Calculated properties

Sc2CoGa (Fm-3m), (110)-oriented surface by RPBE (remark: on (110), C next to Sc, H to Co and Sc) -> dissociative adsorption barrier of gas-phase CH4 (RPBE) 0.68 eV, DFT-RPBE transition state energy for dissociative chemisorption of CH4 0.68 eV
Zn12ScZrTi4O7N11 (Pc), (010) surface by RPBE (remark: on (010), C next to Zr, H to O and Zr) -> dissociative adsorption barrier of gas-phase CH4 (RPBE) 0.58 eV, RPBE activation energy for CH4* dissociation 0.77 eV, DFT-RPBE transition state energy for dissociative chemisorption of CH4 0.58 eV